Simulation summary

CaLuAgTe3 [R3m]; r2SCAN; net magnetic moment 0.00 μB per atom
Pb4Ta6O19 [I23]; r2SCAN; net magnetic moment 0.00 μB per atom
tetragonal sodium aurate (NaAuO$_{2}$) [I4$_{1}$/amd]; r2SCAN; net magnetic moment 0.00 μB per atom
ZnAu2SiTe4 [I-42m]; r2SCAN; net magnetic moment 0.00 μB per atom
orthorhombic Ca$_{2}$ReC$_{2}$ [Pnma]; PBEsol; net magnetic moment 0.00 μB per atom
orthorhombic magnesium ditelluride (MgTe$_{2}$) [Pnnm]; r2SCAN+rVV10; net magnetic moment 0.00 μB per atom
hexagonal AuSiP [P6$_{3}$mc]; r2SCAN; net magnetic moment 0.00 μB per atom
trigonal BiTiSbO$_{6}$ [P312]; vdW-DF-cx; net magnetic moment 0.00 μB per atom
SmBi3 [Pm-3m]; r2SCAN+rVV10 (remark: 4f moments left out); net magnetic moment 0.00 μB per atom
cubic PtGa$_{4}$ [Im$\bar{3}$m]; r2SCAN; net magnetic moment 0.00 μB per atom
La5Ge3N [P4/ncc]; PBEsol; net magnetic moment 0.00 μB per atom
monoclinic ZnBe$_{13}$S$_{15}$ [Cm]; r2SCAN; net magnetic moment 0.00 μB per atom
trigonal Ge$_{4}$Te$_{5}$ [P$\bar{3}$m1]; r2SCAN+rVV10; net magnetic moment 0.00 μB per atom
monoclinic Cs$_{2}$AuCdAlSiP$_{4}$ [P2]; r2SCANh; net magnetic moment 0.00 μB per atom
cubic ScTa$_{3}$C$_{4}$ [Pm$\bar{3}$m]; r2SCAN; net magnetic moment 0.00 μB per atom
monoclinic Se$_{5}$S [C2]; HSEsol; net magnetic moment 0.00 μB per atom
Co3AlO6 [Pc]; r2SCAN; net magnetic moment 0.00 μB per atom
Pd3Tl2S2 [R-3m]; r2SCAN; net magnetic moment 0.00 μB per atom
rhombohedral ordered GaTe$_{0.5}$Se$_{0.5}$ [R3m]; r2SCAN+rVV10; net magnetic moment 0.00 μB per atom
hexagonal TiCuSn [P6$_{3}$mc]; r2SCAN+rVV10 (remark: the magnetic order is undecided); net magnetic moment 0.00 μB per atom
cubic Mg$_{2}$Zr$_{6}$N$_{7}$H [Fm$\bar{3}$m]; r2SCAN; net magnetic moment 0.00 μB per atom
rhombohedral elemental sulfur (S) [R$\bar{3}$]; optB86b-vdW; net magnetic moment 0.00 μB per atom
orthorhombic K$_{5}$Te [Pmmn]; r2SCAN (remark: the magnetic order is undecided); net magnetic moment 0.07 μB per atom
orthorhombic magnesium germanium nitride (MgGeN$_{2}$) [Pca2$_{1}$]; r2SCAN+rVV10; net magnetic moment 0.00 μB per atom
cubic Y$_{4}$RhAl$_{12}$ [Im$\bar{3}$m]; r2SCAN; net magnetic moment 0.00 μB per atom
ScSiTe [P-3m1]; r2SCAN+D4; net magnetic moment 0.00 μB per atom
Cs2BaHgSiTe5 [Pnma]; r2SCAN; net magnetic moment 0.00 μB per atom
tetragonal digallium pentatelluride (Ga$_{2}$Te$_{5}$) [I4/m]; HSE06+D3; net magnetic moment 0.00 μB per atom
rhombohedral LiSr$_{6}$Ga$_{6}$TaO$_{18}$ [R$\bar{3}$]; r2SCAN; net magnetic moment 0.00 μB per atom
LaNpO4 [R-3m]; r2SCAN+U (remark: the magnetic order is undecided); net magnetic moment 0.33 μB per atom
tetragonal La$_{2}$BeB$_{2}$O$_{7}$ [P$\bar{4}$2$_{1}$m]; HSE06; net magnetic moment 0.00 μB per atom
cubic OsIr$_{3}$Al$_{4}$ [Im$\bar{3}$m]; r2SCAN; net magnetic moment 0.00 μB per atom